Crystal	Space group	System	Functional	Remark	Result
amorphous SiO₂ with 4.1 F/nm²	-	etch step (*O)3SiF + Cl2(g) → (*O)2SiClF + *OCl (Cl2 breaking the Si-O back bond), site with one Si atom initially bonded to one F (1.56 Å) and three O (1.61, 1.62, 1.63 Å), 1.45 nm² surface cell	HSE06-D3(BJ)//r²SCAN+rVV10	r2SCAN+rVV10 missed its lab check on barriers; a lower path may exist; a spin crossing wasn't calculated; one patch of a glass that a learned potential made; one site of one small amorphous model; the surface is metastable, as it has a lower form	ΔE‡ relative to the adsorbed state 3.75 eV; TS energy relative to separated reactants 3.36 eV; activation barrier in the reverse direction 3.15 eV; highest overall barrier between any state and a later state on the energy profile 3.75 eV
the reaction H2* → 2 H* on Ru(0001) precovered with 1.3 cymene per nm²	-	1.59 nm² cell, cymene: p-cymene	harmonic transition-state theory on optB88-vdW//rev-vdW-DF2	the same calculation in rev-vdW-DF2 missed its lab check on clean surfaces' barriers; any barrier to entering the layer is left out	log10(reaction probability per collision from the gas) at 300 °C, site blocking by the layer ignored 0.0
zinc blende Si₀.₅Ge₀.₅	-	F–P defect pair (Fᵢ–P_{Si}), an ordered alloy, charge 0, Cs symmetry, local vibrational mode: the 6th highest of 7, in a phonon gap	DFT-r2SCAN	its lab check passed, but had no case like this	harmonic frequency ω 261 cm⁻¹
V_Mo on the Si-terminated C11b MoSi₂(112) surface	-	as-cleaved surface cell kept, top atoms shifted to the lowest minimum found	PBEsol + transition-state theory with r²SCAN vibrations	the same calculation in r2SCAN missed its lab check on pure metals' adatoms; its lowest form is Si vacancy plus Mo vacancy plus Si adatom; a lower path may exist; a lower form of the defect may exist; may depend on the cell's size; this form of the face wouldn't be stable in equilibrium	decimal logarithm of the defect diffusivity in cm²/s for surface migration across [111̄] at 300 °C -37.7
an As vacancy with added F near the interface of Al2O3 on Ga-terminated GaAs(001)	-	1.7 Å into the GaAs from interface 1, the upper cation-terminated (001) face of GaAs against Al2O3	DFT-HSE06	one site in one model; the defect moves or rebonds away from this site; includes a wider rearrangement of the stack; a lower state of another sort isn't counted; not checked against measurements	fluorine binding energy (positive when bound, relative to the free atom) for a charge-conserving reaction at q = +1 4.09 eV; E_bind(F) (relative to the isolated atom, εF at the VBM of GaAs, positive if exothermic) 4.82 eV
amorphous In-Zn-O with In:Zn = 2:1	-	In atom (bonded to 5 O; 3.57 Å from the defect) at interstitial H (charge +1; as a hydroxyl; nearest metals Zn at 2.5 Å, In at 2.6 Å, In at 2.7 Å, In at 3.1 Å and Zn at 3.1 Å)	LAK on r²SCAN geometries	such values missed their lab check, which had only other elements; a learned potential made the glass; includes a lasting rearrangement of the glass	nuclear quadrupole interaction constant C_Q(¹¹⁵In) 273 MHz
amorphous In-Ga-O with In:Ga = 3:1	-	O atom (bonded to 4 In at 2.09 to 2.25 Å) (the lower in coupling of 2 such), defect-free quenched configuration #8	r²SCAN with semicore states	such values missed their lab check; a learned potential made the glass	nuclear quadrupole coupling constant C_Q of ¹⁷O -1.67 MHz
ZnTe	F-43m	As on Te's site, charge -1, no free-carrier scattering, 1e20 defects/cm³	PBEsol (partly with r²SCAN force constants) + T-matrix and Boltzmann transport	the same calculation in r2SCAN missed its lab check on dopants that give free carriers; the defect's scattering is probably a little low	κ_lat at 300 K with boundary scattering (L = 20 nm) 2.72 W/(m·K); κ_lat at 300 K with boundary scattering (L = 100 nm) 5.81 W/(m·K); κ_lat at 300 K with boundary scattering (L = 1000 nm) 12.3 W/(m·K)
platinum dialuminide	No. 225	cubic fluorite phase, [211] tensile loading, zero lateral and shear stresses	DFT-r2SCAN	past the first instability in r2SCAN	lateral strain normal to both the tensile axis and [011̄] at 7.5% elongation -0.1 %; lateral strain normal to both the tensile axis and [011̄] at 8.1% elongation 0.2 %; lateral strain normal to both the tensile axis and [011̄] at 8.8% elongation 1.0 %; lateral strain normal to both the tensile axis and [011̄] at 10% elongation 4.6 %
amorphous In-Ga oxide (In:Ga = 1:5)	-	O atom (neighbours Ga at 1.84 Å (which has 4 O), Ga at 1.89 Å (4 O), Ga at 1.95 Å (5 O); 2.71 Å from the defect) at an O vacancy (charge 0; the missing O was bonded to 3 Ga; nearest metals Ga at 1.5 Å, Ga at 1.8 Å, Ga at 2.4 Å, Ga at 2.9 Å and In at 3.6 Å), 1 eV broadening, energy scale calibrated to ZnO's measured peak	LAK with a full core hole on r²SCAN geometries	such values missed their lab check; a learned potential made the glass	O K-edge onset energy (σ = 0.25 Mb) 533.03 eV; O K-edge XAS intensity-weighted average energy (IWAE, 528–548 eV) 538.74 eV; photon energy hν of the single maximum in the O K-edge photoabsorption cross-section 534.6 eV
the reaction AlH(CH3)2* → AlH(CH3)* + CH3* on Al-terminated Al3Ta(110) precovered with 8.6 CH3 per nm²	-	1.4 nm² cell	harmonic transition-state theory on rev-vdW-DF2	this method missed its lab check on clean surfaces' barriers; the layer has a lower arrangement that the search missed; the surface itself rearranges; the layer rearranges into a higher form than its reference, and a lower one may exist; any barrier to entering the layer is left out; only an estimate, as no saddle converged; may be too fast, as any rise to the separated fragments isn't counted; a reactant or product has no intact minimum	log10(reaction probability per collision from the gas) at 300 °C, site blocking by the layer ignored -8.5
silver	No. 225	carbon interstitial at an edge dislocation with Burgers vector b = 1/2⟨110⟩, b = 1/2⟨110⟩, line direction ⟨112⟩, slip plane (111), defect spacing of 9.9 Å along the line	DFT-PBEsol	the same calculation in r2SCAN missed its lab check	Eb to the dislocation, positive if attractive 0.29 eV
(1̄11) facet of monoclinic HfO₂ hydroxylated to 2.3 terminal and 2.3 bridging OH sites per nm²	-	band of the Hf-Cl stretch of Cl bonded to Hf (2 modes per cell) at the reacting site after the step O-HfCl3* + H2O → O-HfCl2(OH)* + HCl (earlier: HfCl4 binds at O-H and loses Cl as HCl), 1.3 nm² supercell	r²SCAN+rVV10	such values missed their lab check in r2SCAN+rVV10; the product may have lower forms; less sure, as it couples to atoms that were held	minimum harmonic wavenumber among the band's modes 357 cm⁻¹; highest harmonic frequency in the band 377 cm⁻¹
tetragonal (P42/nmc) HfO₂:Al,H with Al at a cation-site fraction of 6.25% and H at an anion-site fraction of 3.12%	-	fully relaxed, single Hf₃₀Al₂O₆₂H₂ SQS	DFT-PBEsol	the same calculation in r2SCAN+rVV10 missed its lab check	total energy relative to the ferroelectric orthorhombic phase (Pca21) 42.6 meV per formula unit
lithium tantalate	No. 161	structure type LiNbO₃, equal biaxial tensile strain parallel to (112̄0), stress-free along the normal	DFT-r2SCAN	past the first instability in r2SCAN	out-of-plane strain at 16.5% biaxial strain -8.4 %; out-of-plane strain at 17% biaxial strain -8.7 %; out-of-plane strain at 18% biaxial strain -9.4 %
pristine platinum (111) substrate	-	Br atom (bonded to 3 Pt of the surface) of reacted HBr (split into Br (on Pt) and H (on Pt)), surface coverage 0.94 nm⁻²	r²SCAN ΔSCF on r²SCAN+rVV10 geometries	not checked against measurements; other products may be lower	ΔBE(Br 3d5/2) vs. Br bonded to H in HBr(g) (adsorbate-free surface work function Φ added) -2.64 eV; Br 3d5/2 BE shift, initial-state part (adsorbate-free surface WF added, reference: Br bonded to H in gas-phase HBr) 1.79 eV; electronic relaxation part of the work-function-corrected bromine 3d5/2 XPS shift vs. Br attached to H in HBr vapour (Φ of the adsorbate-free surface added) -4.43 eV
InGaZnO₄ with an amorphous structure	-	O atom (neighbours Ga at 1.85 Å (which has 4 O), Zn at 2.01 Å (2 O), In at 2.11 Å (5 O); 3.26 Å from the defect) at an O vacancy with one H 2.2 Å away (charge -1; as H on metal; the missing O was bonded to 1 Ga and 2 Zn; the metals nearest to the vacant site are Zn at 1.6 Å, Ga at 1.7 Å, Zn at 1.7 Å, Zn at 2.7 Å and Zn at 3.3 Å)	HSE06 on r²SCAN geometries	such values missed their lab check; a learned potential made the glass; it may ionize in a larger cell; metals trap two of the electrons, and in HSE06 such forms are almost never as stable as charge +1	nuclear quadrupole coupling constant C_Q of ¹⁷O 6.00 MHz; asymmetry parameter η of the electric field gradient tensor 0.24
the gas-phase dissociative electron attachment e⁻ + PdF(hfac) → Pd(hfac)⁻ + F	-	hfac: hexafluoroacetylacetonato	PBE0-D3(BJ)//ωB97X-D3(BJ)	not checked against measurements	minimum energy thermochemically required for the reaction at 0 K 1.42 eV
O vacancy near the interface of amorphous HfO₂ on one-layer WS₂	-	layer: amorphous HfO₂, distance from interface 2: 4.3 Å, bonded atoms: 4 Hf	r²SCAN+rVV10	one site in one model; one charge is only metastable; the same calculation in HSE06 missed its lab check	E(+1/0) − Ev, 1L-WS₂ 2.27 eV
sphalerite-type cadmium telluride	-	B in an interstitial position	G0W0 from r²SCAN + r²SCAN+rVV10 relaxation energies	a lower state may be missing; spin-orbit coupling matters here, and is left out; not converged with the cell's size; not checked against measurements	(3+/1+) defect level above the top of the valence band 0.50 eV
the product complex of the gas-phase abstraction Ru(acac)3 + OH → Ru(CH3C(O)CHC(CH2)O)(acac)2 + H2O	-	triplet; acac: acetylacetonate	ωB97X-D3(BJ)	-	C-H bond length (bond that breaks during the reaction) 5.52 Å; C-H MBO (bond broken on reaction) 0.00; O-H internuclear distance for the bond formed in going from reactants to products 0.97 Å; MBO of the O–H bond that forms in the reaction 0.98
near-interface Si vacancy in SiO₂/Si₀.₇₅Ge₀.₂₅(110) with the Si₀.₇₅Ge₀.₂₅ strained to match Si	-	distance into Si₀.₇₅Ge₀.₂₅ from interface 1: 0.8 Å, first coordination shell of 1 O and 3 Si	DFT-r2SCAN	one site in one model; includes a wider rearrangement of the stack; a charge may be bound only by the small cell; the same calculation in HSE06 missed its lab check	defect transition level (0/-1) above EV of Si₀.₇₅Ge₀.₂₅ 0.21 eV
hexagonal gallium nitride	-	Mn–Ge defect pair (Mn_{Ga}–Ge_{Ga}), net magnetization 4 μB (q = +1), 5 μB (q = 0)	DFT-HSE06	-	(1+/0) defect level above the top of the valence band 1.20 eV; (1+/0) defect level below the bottom of the conduction band 2.01 eV
rhodium	No. 225	randomly distributed substitutional Zr on Rh sites, 5.8 for every 100 atomic sites of the perfect crystal	r²SCAN on PBEsol geometries	-	approx. Rh share of PDOS(EF) 99 %; approx. Zr share of PDOS(EF) 1 %